As2 Li1 Mg2 Na1 (No. 115) by DD-r2SCANH with spin-orbit coupling → calculated band gap 2.40 eV